PBEsol+SOC predicts that diyttrium carbide (Y$_2$C) (No. 166) has a D(E) averaged from about 0.2 eV below to about 0.2 eV above E$_F$ of 0.932 states/eV per atom.